Simulation summary

Task: estimate the HISS result for the O-decorated N vacancy close to the interface of Si3N4 on Si(001) (at a depth of 2.1 Å in amorphous Si3N4 from interface 1) (remark: one site in one model; a lower state of another sort isn't counted; not checked against measurements).
Answer: energy required to remove the O atom to a free neutral atom at fixed defect charge +1 8.88 eV, oxygen binding energy referenced to the free atom for a Fermi level at the silicon valence band edge (positive when bound) 8.88 eV and binding energy referenced to a single O atom in vacuum (Fermi level midway between the Si VBM and CBM, positive for exothermic binding) 8.88 eV